Calculations on the reaction CH3CHO* + O* → CH3CO* + OH* on Mo(110) with harmonic transition-state theory on r2SCAN+rVV10//rev-vdW-DF2 (remark: the same calculation in rev-vdW-DF2 missed its lab check on barriers; a lower path, on which other bonds change too, may exist) yield a log10 k_fwd (s⁻¹ per site, unit coverages) at 200 °C of -2.7, a log10 k_fwd (s⁻¹ per site, unit coverages) at 300 °C of 0.0, a log10 k_fwd (s⁻¹ per site, unit coverages) at 400 °C of 2.0 and a log10 of the site-normalized backward rate constant in s⁻¹ at unit coverages, 300 °C of 4.6.
Calculations on the surface reaction Ru(CH3)(CO)_ads → Ru(CO)_ads + CH3_ads over Ru(0001) with harmonic transition-state theory on optB88-vdW//rev-vdW-DF2 (remark: the same calculation in rev-vdW-DF2 missed its lab check on barriers) yield a log10 k_fwd (s⁻¹) at 200 °C of 7.2, a log10 k_fwd (s⁻¹) at 300 °C of 8.1, a log10 k_fwd (s⁻¹) at 400 °C of 8.7 and a log10 of the site-normalized backward rate constant in s⁻¹ at unit coverages, 300 °C of 9.8.